Relaxed structures from a DFT study of a Ga vacancy near the interface of SiO2 on the polar faces of Al0.25Ga0.75N

They can include metastable forms and reference structures, such as a clean host or a free molecule. Learned potentials proposed many of the starting structures, and made any amorphous part.

A periodic cell (Al20Ga58H6N75O73Si33, charge +1), relaxed in HSE06:
265
Lattice="11.4786 0 0 -0.4415 11.4701 0 0.8757 -0.6175 24.9292" pbc="T T T"
N 2.309 8.819 0.446
N 8.493 7.164 0.48
N 4.63 11.055 0.58
N 9.404 4.147 0.684
N 6.241 4.881 0.744
N 3.3 5.699 0.713
N 0.162 6.428 0.696
N 5.427 7.919 0.681
N 1.038 3.385 0.849
N 10.756 9.55 0.846
N 7.781 10.31 0.847
N 1.886 0.406 0.875
N 10.372 1.129 0.927
N 7.225 1.895 0.872
N 4.138 2.684 0.951
Ga 8.029 5.396 1.239
Ga 1.924 7.01 1.24
Ga 10.292 7.692 1.207
Ga 4.107 9.291 1.19
Al 1.058 10.053 1.242
Ga 6.795 0.075 1.343
Ga 3.755 0.838 1.294
Ga 11.155 4.686 1.331
Ga 7.223 8.499 1.294
Al 0.591 1.649 1.445
Ga 9.013 2.386 1.401
Ga 2.792 3.961 1.418
Al 5.022 6.162 1.366
Al 9.484 10.852 1.414
Ga 5.911 3.162 1.498
N 8.037 5.444 3.236
N 1.973 6.994 3.23
N 10.278 7.705 3.192
N 4.123 9.225 3.195
N 1.109 9.969 3.196
N 6.778 0.084 3.3
N 3.733 0.845 3.277
N 0.627 1.637 3.313
N 8.977 2.401 3.35
N 11.172 4.682 3.282
N 5.009 6.214 3.273
N 7.168 8.479 3.251
N 9.446 10.795 3.293
N 5.911 3.2 3.413
N 2.81 3.986 3.358
Ga 1.952 0.31 3.817
Al 5.432 7.983 3.848
Al 2.404 8.738 3.805
Ga 10.787 9.492 3.786
Ga 10.326 1.12 3.914
Ga 4.125 2.646 3.936
Ga 1.033 3.43 3.936
Ga 9.392 4.206 3.915
Al 6.322 4.972 3.91
Al 3.266 5.739 3.893
Ga 0.168 6.473 3.852
Ga 8.517 7.214 3.879
Ga 7.664 10.27 3.9
Ga 4.58 11.014 3.902
Ga 7.213 1.869 3.96
N 2.594 8.564 5.716
N 10.545 9.446 5.714
N 1.992 0.552 5.753
N 6.327 4.974 5.81
N 3.241 5.741 5.803
N 0.186 6.448 5.84
N 8.523 7.238 5.84
N 5.435 8.022 5.769
N 10.318 1.121 5.86
N 7.194 1.843 5.901
N 4.121 2.647 5.883
N 0.994 3.453 5.875
N 9.441 4.217 5.868
N 7.618 10.313 5.868
N 4.607 11.012 5.88
Al 11.177 4.696 6.449
Al 1.917 6.922 6.431
Al 6.772 0.097 6.482
Ga 3.748 0.843 6.507
Ga 0.579 1.655 6.499
Ga 8.977 2.408 6.454
Ga 5.905 3.193 6.483
Ga 2.784 3.946 6.453
Ga 8.076 5.458 6.511
Ga 5.017 6.246 6.493
Ga 10.3 7.693 6.478
Ga 7.193 8.508 6.493
Al 4.212 9.271 6.466
Ga 9.402 10.824 6.466
N 11.184 4.681 8.334
N 1.927 6.966 8.317
N 6.761 0.117 8.38
N 3.682 0.898 8.444
N 0.65 1.592 8.428
N 8.983 2.39 8.374
N 5.872 3.238 8.437
N 2.812 3.927 8.389
N 10.281 7.777 8.411
N 4.191 9.247 8.363
N 9.44 10.782 8.389
N 8.038 5.451 8.464
N 5.063 6.256 8.488
N 7.141 8.491 8.457
N 1.07 10.12 8.692
Al 4.128 2.696 8.946
Ga 2.413 8.742 8.901
Ga 10.309 1.114 8.995
Ga 7.212 1.92 9.024
Ga 1.032 3.414 9.044
Ga 9.416 4.172 9.018
Ga 3.284 5.689 9.033
Ga 0.119 6.47 8.953
Ga 7.654 10.292 9.009
Ga 4.567 11.057 9.049
Al 1.979 0.453 9.113
Al 6.323 4.962 9.133
Ga 8.51 7.242 9.108
Ga 10.729 9.537 9.108
Al 5.433 8.012 9.153
N 4.091 2.744 10.777
N 2.364 8.701 10.84
N 10.303 1.127 10.889
N 9.435 4.116 10.924
N 0.158 6.503 10.869
N 7.701 10.304 10.92
N 2.01 0.426 11.046
N 7.255 1.927 10.971
N 0.99 3.326 10.984
N 3.203 5.739 11.008
N 8.538 7.254 11.044
N 4.533 11.039 11.023
N 6.315 4.946 11.092
N 5.345 8.09 11.137
N 10.828 9.595 11.101
Al 1.877 6.967 11.188
Ga 6.801 0.123 11.522
Ga 11.194 4.685 11.53
Ga 3.83 1.032 11.559
Al 0.546 1.562 11.583
Al 9.022 2.383 11.556
Ga 5.823 3.099 11.572
Ga 2.75 3.908 11.648
Ga 1.19 10.072 11.592
Ga 9.43 10.85 11.581
Ga 8.161 5.417 11.661
Ga 7.22 8.554 11.684
Al 3.947 9.348 11.655
Ga 4.973 6.228 11.802
Ga 10.33 7.745 11.753
O 5.045 1.977 13.024
O 2.661 9.735 13.097
O 11.701 0.955 13.186
O 9.306 2.142 13.244
H 2.804 3.796 13.169
O 6.934 -0.058 13.288
O 11.375 5.164 13.259
H 10.541 7.867 13.271
O 8.692 5.255 13.369
O 7.523 8.929 13.447
O 4.963 6.052 13.622
O 9.072 11.051 13.719
Si 10.285 1.094 13.963
Si 7.485 10.417 14.041
Si 10.073 5.242 14.193
Si 5.178 2.269 14.644
O 3.247 7.692 14.615
Si 2.984 9.272 14.682
O 6.355 3.406 14.764
O 4.372 10.041 14.903
Si 4.116 6.356 14.961
O 3.704 2.711 15.133
O 10.155 4.002 15.214
O 2.98 5.221 15.228
O 10.072 6.554 15.172
O 5.582 1.008 15.548
O 10.611 1.462 15.495
O 6.899 10.478 15.555
O 1.139 3.232 15.689
Si 2.67 3.746 15.822
O 1.866 9.545 15.812
O 7.729 5.586 15.876
Si 5.35 10.912 15.851
Si 11.053 2.955 16.017
Si 7.098 4.074 16.057
O 5.015 6.58 16.327
Si 8.921 6.661 16.285
O 8.619 8.258 16.522
O 10.905 9.639 16.64
O 8.117 3.016 16.728
O 5.901 4.272 17.131
Si 0.951 9.384 17.161
Si 9.46 9.382 17.348
O 4.864 10.568 17.341
O 2.963 3.786 17.385
O 10.598 3.062 17.576
O 8.604 10.735 17.621
Si 5.563 5.764 17.657
O 9.435 6.162 17.735
O 1.069 7.927 17.904
Si 9.041 2.965 18.07
O 1.412 10.527 18.233
O 6.893 6.276 18.48
Si 3.112 4.603 18.747
O 4.366 5.632 18.722
O 9.867 8.908 18.845
Si 5.359 -0.465 18.897
Si 8.459 0.031 18.947
O 8.85 1.583 18.857
Si 8.399 5.77 18.917
O 1.807 5.53 18.974
O 4.483 0.886 19.114
O 8.546 4.159 19.062
O 6.889 -0.093 19.155
Si 1.366 7.056 19.267
Si 1.672 -0.383 19.757
O 3.379 3.422 19.804
O 4.433 9.722 19.78
O 2.095 1.162 19.963
O 2.591 7.798 20.012
Si 3.574 1.845 20.072
Si 9.94 9.838 20.178
O 11.18 10.861 20.187
O 8.883 6.49 20.274
O 11.557 6.891 20.257
O 8.65 10.786 20.257
Si 3.255 9.095 20.703
O 2.129 10.249 20.804
Si 10.165 7.123 21.036
O 10.018 8.713 21.316
O 4.326 1.884 21.5
O 5.801 -0.248 22.081
O 3.636 8.659 22.229
O 10.089 6.455 22.546
Si 5.242 1.157 22.586
O 5.369 4.206 23.211
O 6.142 8.632 23.169
O 11.479 4.272 23.283
O 2.766 4.687 23.344
O 1.569 7.297 23.251
O 6.424 1.94 23.379
O 10.205 1.91 23.384
O 8.785 4.099 23.392
O 7.397 6.246 23.39
O 1.553 0.86 23.516
O 4.673 6.611 23.547
Si 2.714 8.361 23.543
Ga 6.033 10.374 23.507
O 8.217 -0.57 23.577
O 8.726 8.318 23.578
O 4.136 0.634 23.735
Ga 7.022 3.711 23.714
Ga 1.202 5.554 23.663
Si 8.953 6.731 23.664
O 2.017 9.842 23.707
O 10.347 10.33 23.654
Si 10.213 3.454 23.793
Si 4.215 5.069 23.837
Si 6.152 7.226 23.832
Ga 11.283 0.582 23.869
Si 2.726 -0.069 24.039
Si 8.868 9.841 24.006
H 8.064 1.249 24.777
H 1.942 2.751 24.754
H 11.573 9.036 24.756
H 5.119 2.107 24.868

A periodic cell (Al20Ga58H6N75O73Si33, charge +1, net moment 4 μB), relaxed in HSE06:
265
Lattice="11.4786 0 0 -0.4415 11.4701 0 0.8757 -0.6175 24.9292" pbc="T T T"
N 2.31 8.82 0.445
N 8.495 7.164 0.48
N 4.632 11.056 0.579
N 9.406 4.147 0.685
N 6.242 4.881 0.744
N 3.301 5.7 0.713
N 0.163 6.429 0.696
N 5.428 7.919 0.681
N 1.039 3.386 0.848
N 10.757 9.55 0.846
N 7.782 10.31 0.847
N 1.887 0.406 0.875
N 10.373 1.129 0.927
N 7.227 1.895 0.872
N 4.139 2.686 0.95
Ga 8.03 5.396 1.239
Ga 1.925 7.011 1.24
Ga 10.293 7.693 1.207
Ga 4.109 9.291 1.189
Al 1.06 10.053 1.242
Ga 6.796 0.075 1.343
Ga 3.757 0.839 1.292
Ga 11.156 4.687 1.331
Ga 7.224 8.499 1.294
Al 0.592 1.65 1.443
Ga 9.014 2.386 1.402
Ga 2.793 3.961 1.419
Al 5.023 6.162 1.366
Al 9.485 10.852 1.414
Ga 5.913 3.162 1.497
N 8.039 5.444 3.236
N 1.974 6.994 3.23
N 10.279 7.706 3.192
N 4.125 9.225 3.194
N 1.111 9.97 3.197
N 6.78 0.084 3.3
N 3.736 0.846 3.275
N 0.627 1.638 3.312
N 11.173 4.682 3.283
N 5.01 6.214 3.272
N 7.17 8.479 3.251
N 9.447 10.796 3.293
N 8.978 2.401 3.35
N 5.912 3.2 3.412
N 2.811 3.986 3.358
Ga 1.954 0.312 3.814
Al 5.434 7.983 3.848
Al 2.406 8.738 3.805
Ga 10.788 9.492 3.787
Ga 10.327 1.12 3.914
Ga 4.127 2.646 3.936
Ga 1.034 3.43 3.936
Ga 9.393 4.206 3.915
Al 6.324 4.972 3.91
Al 3.268 5.739 3.893
Ga 0.169 6.474 3.852
Ga 8.519 7.214 3.879
Ga 7.665 10.27 3.9
Ga 4.581 11.015 3.901
Ga 7.214 1.869 3.96
N 1.998 0.563 5.746
N 2.599 8.562 5.714
N 10.536 9.443 5.713
N 6.327 4.974 5.809
N 3.243 5.741 5.803
N 0.187 6.449 5.84
N 8.523 7.236 5.841
N 5.437 8.021 5.769
N 10.319 1.12 5.86
N 7.195 1.843 5.901
N 4.124 2.649 5.882
N 0.994 3.454 5.875
N 9.442 4.216 5.868
N 7.617 10.313 5.868
N 4.608 11.012 5.879
Al 11.178 4.697 6.449
Al 1.919 6.922 6.431
Al 6.772 0.097 6.483
Ga 3.75 0.844 6.507
Ga 0.581 1.655 6.497
Ga 8.978 2.407 6.454
Ga 5.907 3.193 6.483
Ga 2.785 3.946 6.453
Ga 8.076 5.457 6.512
Ga 5.018 6.246 6.493
Ga 10.3 7.693 6.48
Ga 7.194 8.508 6.493
Al 4.214 9.271 6.465
Ga 9.4 10.823 6.466
N 11.184 4.681 8.334
N 1.927 6.965 8.317
N 6.76 0.116 8.38
N 3.681 0.897 8.444
N 0.651 1.59 8.427
N 8.984 2.389 8.374
N 5.872 3.238 8.437
N 2.812 3.927 8.388
N 10.281 7.777 8.412
N 4.191 9.247 8.363
N 9.44 10.781 8.39
N 8.038 5.45 8.464
N 5.063 6.256 8.488
N 7.141 8.49 8.458
N 1.069 10.119 8.702
Al 4.128 2.695 8.946
Ga 2.413 8.742 8.901
Ga 10.31 1.113 8.995
Ga 7.212 1.92 9.024
Ga 1.032 3.413 9.043
Ga 9.417 4.171 9.018
Ga 3.284 5.689 9.033
Ga 0.119 6.469 8.954
Ga 7.654 10.292 9.009
Ga 4.567 11.057 9.049
Al 1.979 0.452 9.117
Al 6.323 4.961 9.133
Ga 8.51 7.241 9.109
Ga 10.728 9.536 9.113
Al 5.433 8.012 9.153
N 4.091 2.743 10.776
N 2.364 8.701 10.841
N 10.304 1.127 10.89
N 9.435 4.115 10.924
N 0.158 6.503 10.869
N 7.701 10.303 10.92
N 2.011 0.427 11.048
N 7.255 1.927 10.972
N 0.99 3.325 10.983
N 3.203 5.739 11.008
N 8.538 7.254 11.045
N 4.533 11.038 11.024
N 6.315 4.946 11.092
N 5.345 8.09 11.137
N 10.827 9.594 11.105
Al 1.877 6.967 11.189
Ga 6.801 0.123 11.522
Ga 11.194 4.685 11.529
Ga 3.83 1.032 11.562
Al 0.546 1.562 11.585
Al 9.022 2.382 11.557
Ga 5.824 3.098 11.571
Ga 2.75 3.907 11.647
Ga 1.189 10.072 11.593
Ga 9.43 10.85 11.582
Ga 8.161 5.416 11.661
Ga 7.22 8.553 11.684
Al 3.947 9.348 11.655
Ga 4.973 6.227 11.802
Ga 10.33 7.744 11.755
O 5.044 1.977 13.024
O 2.66 9.735 13.098
O 11.7 0.956 13.187
O 9.305 2.141 13.245
H 2.804 3.797 13.168
O 6.933 -0.058 13.288
O 11.374 5.163 13.259
H 10.54 7.863 13.272
O 8.691 5.254 13.37
O 7.522 8.929 13.447
O 4.963 6.05 13.621
O 9.071 11.051 13.719
Si 10.284 1.094 13.964
Si 7.484 10.417 14.041
Si 10.073 5.242 14.192
Si 5.178 2.269 14.644
O 3.248 7.691 14.613
Si 2.984 9.272 14.683
O 6.356 3.404 14.764
O 4.373 10.039 14.903
Si 4.116 6.356 14.96
O 3.704 2.712 15.133
O 10.154 4.001 15.214
O 2.98 5.221 15.23
O 10.072 6.553 15.173
O 5.581 1.008 15.548
O 10.61 1.462 15.496
O 6.899 10.478 15.555
O 1.138 3.232 15.689
Si 2.67 3.746 15.822
O 1.867 9.544 15.814
O 7.729 5.586 15.876
Si 5.35 10.911 15.851
Si 11.053 2.955 16.018
Si 7.098 4.074 16.057
O 5.015 6.581 16.327
Si 8.921 6.661 16.286
O 8.619 8.257 16.522
O 10.906 9.638 16.64
O 8.116 3.016 16.729
O 5.9 4.273 17.13
Si 0.951 9.383 17.162
Si 9.46 9.382 17.349
O 4.864 10.567 17.341
O 2.963 3.785 17.386
O 10.598 3.062 17.577
O 8.604 10.734 17.621
Si 5.563 5.764 17.657
O 9.435 6.161 17.736
O 1.07 7.926 17.905
Si 9.041 2.965 18.07
O 1.413 10.527 18.233
O 6.893 6.275 18.48
Si 3.113 4.602 18.748
O 4.366 5.632 18.722
O 9.868 8.907 18.846
Si 5.359 -0.465 18.897
Si 8.459 0.03 18.947
O 8.851 1.582 18.857
Si 8.399 5.77 18.918
O 1.807 5.529 18.974
O 4.483 0.886 19.114
O 8.546 4.158 19.063
O 6.889 -0.094 19.155
Si 1.367 7.056 19.268
Si 1.672 -0.384 19.758
O 3.379 3.421 19.804
O 4.433 9.722 19.781
O 2.096 1.162 19.964
O 2.592 7.797 20.013
Si 3.575 1.845 20.072
Si 9.94 9.838 20.178
O 11.18 10.861 20.188
O 8.883 6.49 20.275
O 11.557 6.89 20.258
O 8.65 10.786 20.257
Si 3.255 9.095 20.704
O 2.129 10.248 20.804
Si 10.166 7.122 21.037
O 10.018 8.713 21.316
O 4.328 1.884 21.5
O 5.8 -0.248 22.081
O 3.636 8.658 22.23
O 10.09 6.455 22.546
Si 5.244 1.158 22.586
O 5.368 4.202 23.214
O 6.143 8.631 23.169
O 11.481 4.271 23.283
O 2.766 4.688 23.345
O 1.568 7.298 23.252
O 6.428 1.939 23.376
O 10.205 1.91 23.384
O 8.786 4.1 23.393
O 7.397 6.245 23.39
O 1.554 0.861 23.517
O 4.675 6.61 23.547
Si 2.714 8.362 23.543
Ga 6.034 10.373 23.507
O 8.219 -0.571 23.576
O 8.726 8.316 23.578
O 4.137 0.636 23.736
Ga 7.023 3.711 23.714
Ga 1.203 5.555 23.663
Si 8.954 6.73 23.665
O 2.018 9.843 23.708
O 10.348 10.33 23.654
Si 10.214 3.454 23.794
Si 4.215 5.069 23.837
Si 6.153 7.226 23.832
Ga 11.283 0.582 23.869
Si 2.727 -0.068 24.04
Si 8.869 9.84 24.006
H 8.066 1.25 24.777
H 1.943 2.753 24.753
H 11.575 9.036 24.756
H 5.119 2.108 24.867

A periodic cell (Al20Ga58H6N75O73Si33, net moment 3 μB), relaxed in HSE06:
265
Lattice="11.4786 0 0 -0.4415 11.4701 0 0.8757 -0.6175 24.9292" pbc="T T T"
N 2.284 8.828 0.432
N 8.473 7.174 0.473
N 4.605 11.057 0.565
N 9.379 4.154 0.666
N 6.22 4.889 0.73
N 3.278 5.707 0.695
N 0.138 6.436 0.676
N 5.408 7.923 0.665
N 1.013 3.392 0.83
N 10.733 9.556 0.828
N 7.755 10.313 0.824
N 1.854 0.407 0.864
N 10.346 1.138 0.91
N 7.199 1.901 0.854
N 4.112 2.695 0.944
Ga 8.007 5.404 1.232
Ga 1.9 7.016 1.227
Ga 10.27 7.7 1.198
Ga 4.084 9.293 1.181
Al 1.031 10.057 1.241
Ga 6.77 0.082 1.329
Ga 3.727 0.846 1.279
Ga 11.13 4.693 1.315
Ga 7.198 8.505 1.286
Al 0.565 1.657 1.433
Ga 8.985 2.393 1.385
Ga 2.765 3.971 1.409
Al 4.998 6.169 1.355
Al 9.459 10.858 1.395
Ga 5.887 3.169 1.487
N 8.006 5.45 3.219
N 1.946 7.002 3.209
N 10.249 7.713 3.175
N 7.136 8.486 3.233
N 4.093 9.23 3.176
N 1.079 9.976 3.184
N 6.747 0.093 3.278
N 3.703 0.853 3.256
N 0.597 1.648 3.295
N 8.944 2.412 3.327
N 2.78 3.997 3.341
N 11.142 4.691 3.261
N 4.979 6.221 3.257
N 9.414 10.804 3.27
N 5.881 3.209 3.396
Ga 1.922 0.319 3.808
Ga 0.141 6.48 3.84
Al 5.401 7.99 3.842
Al 2.374 8.745 3.797
Ga 10.755 9.501 3.778
Ga 10.293 1.131 3.893
Ga 7.182 1.878 3.948
Ga 4.095 2.655 3.924
Ga 1.003 3.441 3.924
Ga 9.363 4.214 3.903
Al 6.291 4.979 3.903
Al 3.237 5.748 3.886
Ga 8.485 7.221 3.865
Ga 7.631 10.278 3.884
Ga 4.548 11.021 3.889
N 1.96 0.574 5.731
N 2.563 8.57 5.696
N 10.492 9.452 5.695
N 10.277 1.136 5.827
N 9.408 4.228 5.849
N 6.29 4.981 5.796
N 3.208 5.751 5.789
N 0.157 6.457 5.815
N 8.481 7.24 5.815
N 5.397 8.028 5.754
N 7.572 10.321 5.839
N 7.157 1.852 5.882
N 4.089 2.66 5.862
N 0.961 3.469 5.854
N 4.569 11.017 5.856
Ga 8.94 2.418 6.442
Ga 2.753 3.958 6.448
Al 11.145 4.709 6.438
Al 1.886 6.938 6.427
Ga 9.354 10.84 6.434
Al 6.73 0.105 6.466
Ga 3.714 0.854 6.49
Ga 0.539 1.668 6.472
Ga 5.868 3.201 6.479
Ga 8.038 5.464 6.503
Ga 4.981 6.254 6.495
Ga 10.26 7.693 6.451
Ga 7.155 8.515 6.48
Al 4.169 9.277 6.461
N 11.147 4.697 8.316
N 1.896 6.977 8.305
N 4.152 9.249 8.35
N 9.373 10.807 8.341
N 6.713 0.127 8.353
N 3.647 0.912 8.415
N 0.598 1.62 8.387
N 8.94 2.404 8.356
N 5.832 3.244 8.427
N 2.782 3.94 8.379
N 7.995 5.453 8.447
N 10.23 7.762 8.367
N 7.102 8.495 8.435
N 5.026 6.26 8.483
N 1.02 10.126 8.776
Al 4.088 2.7 8.945
Ga 0.091 6.489 8.941
Ga 2.352 8.776 8.899
Al 1.918 0.432 9.013
Ga 10.27 1.123 8.969
Ga 7.172 1.922 9.014
Ga 0.997 3.427 9.023
Ga 9.381 4.184 9.007
Ga 3.241 5.707 9.04
Ga 10.682 9.546 8.992
Ga 7.605 10.303 8.986
Ga 4.522 11.056 9.032
Al 6.286 4.965 9.134
Ga 8.471 7.245 9.093
Al 5.393 8.022 9.15
N 4.061 2.738 10.78
N 10.269 1.14 10.865
N 9.403 4.125 10.913
N 0.129 6.523 10.851
N 2.355 8.698 10.889
N 7.635 10.316 10.89
N 1.95 0.481 10.969
N 7.224 1.926 10.956
N 0.96 3.357 10.954
N 3.17 5.745 11.019
N 8.495 7.243 11.024
N 10.668 9.569 10.988
Ga 1.03 10.086 11.02
N 4.492 11.041 10.996
N 6.286 4.941 11.092
N 5.331 8.087 11.118
Al 1.845 6.985 11.227
Ga 6.743 0.128 11.515
Ga 3.751 1.002 11.48
Al 0.519 1.595 11.544
Al 8.986 2.39 11.539
Ga 11.166 4.709 11.505
Ga 9.371 10.856 11.527
Ga 5.794 3.093 11.582
Ga 2.718 3.908 11.646
Ga 8.132 5.421 11.667
Ga 10.283 7.771 11.723
Ga 7.192 8.557 11.66
Al 3.935 9.343 11.717
Ga 4.951 6.24 11.794
O 5.103 2.015 13.042
O 11.692 1.097 13.172
O 9.244 2.165 13.235
H 2.771 3.765 13.168
O 11.377 5.17 13.238
H 10.501 7.855 13.239
O 3.078 9.616 13.246
O 6.905 -0.12 13.275
O 8.695 5.257 13.376
O 7.58 8.924 13.415
O 4.976 6.09 13.62
O 9.092 11.082 13.635
Si 10.271 1.141 13.924
Si 7.533 10.415 13.999
Si 10.086 5.242 14.185
Si 5.239 2.216 14.663
Si 3.169 9.185 14.808
O 6.397 3.368 14.857
O 3.245 7.586 14.883
Si 4.184 6.284 15.012
O 3.756 2.597 15.191
O 10.21 4.002 15.211
O 3.089 5.104 15.236
O 10.092 6.546 15.18
O 4.572 9.813 15.25
O 5.645 0.926 15.523
O 10.589 1.46 15.474
O 7.081 10.518 15.551
O 1.192 3.17 15.691
Si 2.731 3.656 15.844
O 1.938 9.565 15.822
Si 5.534 10.88 15.947
Si 11.097 2.932 15.998
O 7.803 5.519 15.953
Si 7.172 4.004 16.137
O 5.145 6.453 16.346
Si 8.978 6.632 16.327
O 8.668 8.226 16.589
O 10.936 9.66 16.691
O 8.205 2.943 16.783
Si 1.01 9.404 17.15
O 6.014 4.183 17.26
O 3.005 3.739 17.415
Si 9.497 9.367 17.409
O 5.206 10.673 17.497
O 10.69 3.043 17.573
Si 5.662 5.696 17.708
O 8.595 10.683 17.746
O 9.526 6.14 17.769
O 1.111 7.953 17.924
Si 9.153 2.926 18.109
O 1.484 10.549 18.223
O 6.981 6.232 18.54
Si 3.167 4.599 18.749
O 4.436 5.609 18.744
O 9.017 1.557 18.93
O 1.879 5.554 18.948
O 9.934 8.881 18.897
Si 5.508 -0.404 19.04
Si 8.496 5.738 18.952
Si 8.548 0.029 19.083
O 8.661 4.128 19.097
O 4.557 0.906 19.191
Si 1.435 7.073 19.267
O 6.995 0.023 19.443
Si 1.746 -0.367 19.741
O 3.415 3.446 19.84
O 4.538 9.737 19.835
O 2.135 1.187 19.946
O 2.661 7.826 20.007
Si 3.608 1.87 20.101
Si 10.045 9.812 20.224
O 11.267 10.85 20.193
O 8.976 6.469 20.306
O 11.649 6.859 20.288
O 8.762 10.76 20.368
Si 3.325 9.117 20.715
O 2.219 10.288 20.793
Si 10.258 7.101 21.066
O 10.155 8.689 21.359
O 4.308 1.916 21.552
O 5.763 -0.241 22.1
O 3.65 8.671 22.253
Si 5.226 1.167 22.616
O 10.133 6.446 22.583
O 6.154 8.63 23.149
O 5.354 4.202 23.202
O 1.56 7.301 23.231
O 11.481 4.25 23.272
O 2.752 4.7 23.324
O 6.418 1.941 23.397
O 10.179 1.912 23.366
O 8.771 4.103 23.369
O 7.4 6.252 23.377
O 1.534 0.868 23.499
O 4.675 6.609 23.528
O 8.732 8.323 23.543
Si 2.694 8.373 23.539
Ga 6.011 10.366 23.509
O 8.193 -0.568 23.558
Ga 1.183 5.559 23.648
O 10.325 10.343 23.64
Ga 7.011 3.721 23.71
Si 8.956 6.739 23.659
O 1.989 9.851 23.682
O 4.114 0.641 23.756
Si 10.196 3.456 23.778
Si 4.202 5.074 23.821
Si 6.149 7.227 23.818
Ga 11.262 0.592 23.856
Si 2.699 -0.065 24.033
Si 8.847 9.846 23.986
H 1.918 2.758 24.736
H 11.555 9.041 24.738
H 8.032 1.258 24.76
H 5.093 2.125 24.863
